Calculated properties

With rVV10, we obtain for CNO3Ta (space group Pc) a ρ of 4.69 g/cc.
With DFT-HSE06, we obtain for ordered Rb0.5K0.5Te (space group P-62m) a calculated electronic band gap of 1.15 eV.
With DFT-r2SCAN, we obtain for B4TaZr (space group P6/mmm) a cell volume per atom of 9.7 Å^3/atom.
Calculations on Fe2GaV (space group Fm-3m) with DFT-r2SCAN yield a ΔE_f of -0.16 eV per atom.
Calculations on InO3Sm (space group P63cm) with DFT-r2SCAN yield a max. k_t² of 0.0 %, a piezoelectric charge coefficient d_33 along the direction of its maximum of 0.6 pC/N, a maximum longitudinal piezoelectric stress coefficient of 0.08 C/m2, a maximum effective transverse piezoelectric coefficient e31,f of 0.07 C/m2, a maximum longitudinal piezoelectric voltage coefficient of 5.4 mV m/N and a highest thin-film figure of merit for energy harvesting (e31,f²/ε) of 0.0 GPa.
Calculations on AgMoO2(AsO4) (space group P-1) with DFT-r2SCAN yield a calculated electronic band gap of 2.33 eV.
Calculations on CaInRh (space group Pnma) with DFT-r2SCAN yield a cell volume per atom of 21.8 Å^3/atom.
With DFT-PBEsol, we obtain for InPtTe (space group F-43m) (wavelength: 633, thickness: 10) a reflectance contrast between polarisations at 633 nm of 0 points.